Computed values

Compound & Case & Functional & Remark & Optical permittivity perpendicular to c & Optical permittivity along c \\
\hline
wurtzite AlN with Be on 8.33% of the cation sites and Ti on 8.33% of the cation sites & stress-free, one quasi-random Al40Be4Ti4N48 cell & HSE06 & the same calculation in r2SCAN+rVV10 missed its lab check & 4.47 & 4.77 \\
lutetium-doped wurtzite GaN (16.7% of cation sites) & (0001) epitaxial film, +3% biaxial strain, alloy modeled by one Ga40Lu8N48 SQS & LDA & the same calculation in r2SCAN+rVV10 missed its lab check & 6.21 & 6.26 \\
magnesium-doped wurtzite ZnO (16.7% of cation sites) & (0001) epitaxial film, -1% biaxial strain, alloy modeled by one Zn40Mg8O48 SQS & r2SCAN+rVV10 & this method missed its lab check & 3.95 & 4.06 \\
AlN (wurtzite), Ca content 12.5% and Hf content 12.5% of cation sites & relaxed lattice parameters and positions (zero stress), one Al36Ca6Hf6N48 SQS, no configurational averaging & r2SCAN+rVV10 & this method missed its lab check & 4.78 & 5.00 \\
wurtzite GaN with Ca on 16.7% of the cation sites and Sn on 16.7% of the cation sites & stress-free, one quasi-random Ga32Ca8Sn8N48 cell & HSE06 & the same calculation in r2SCAN+rVV10 missed its lab check & 5.47 & 5.57 \\
calcium-doped wurtzite ZnO (25% of cation sites) & relaxed lattice parameters and positions (zero stress), one Zn36Ca12O48 SQS, no configurational averaging & HSE06 & the same calculation in r2SCAN+rVV10 missed its lab check & 3.51 & 3.53 \\
boron-doped wurtzite GaN (4.17% of cation sites) & (0001) epitaxial film, 0% biaxial strain, alloy modeled by one Ga46B2N48 SQS & r²SCAN & the same calculation in r2SCAN+rVV10 missed its lab check & 5.37 & 5.54 \\
wurtzite Al0.67Sc0.33N with Mg on 8.33% of the cation sites and Ti on 8.33% of the cation sites & stress-free, one quasi-random Al24Sc16Ti4Mg4N48 cell & HSE06 & the same calculation in r2SCAN+rVV10 missed its lab check & 5.01 & 5.34 \\